Crystal; Case; Functional; Remark; Vertical level above valence band of monolayer MoS2 (charge 0 to +1) [eV]; Ionic relaxation energy in charge state +1 after a vertical transition from charge state 0 [eV]; ΔQ between the relaxed geometries of charge states +1 and 0 [amu^½ Å]
near-interface hydrogen interstitial in a-HfO₂/ML-MoS₂; 0.3 Å into the monolayer MoS2 from interface 1, bonded to 1 O at charge +1, bonded to 1 Hf at charge -1; HSE06+D3(BJ); "one site in one model; one charge is only metastable; this method missed its lab check; includes rebonding"; 0.99; 3.04; 7.6